Simulation summary

orthorhombic NbWAgCu in Pmm2 / DFT-PBEsol (remark: without LO-TO splitting) / highest Γ-point phonon frequency: 244 cm-1
triclinic C$_9$H$_7$As$_3$ in P-1, P = 4 GPa / r2SCAN+D3(BJ) (remark: without LO-TO splitting) / highest Γ-point phonon frequency: 3234 cm-1